Computed values

formula & symmetry & method & valence-band deformation potential [eV] \\
\hline
wurtz-stannite Cu$_2$MgSiS$_4$ & - & strained cells' levels (r²SCAN, without spin-orbit coupling) & 0.7 \\
ordered Mg$_{0.75}$Cd$_{0.25}$S & P$\bar{4}$3m, #215 & strained cells' levels (r²SCAN, without spin-orbit coupling) & 1.5 \\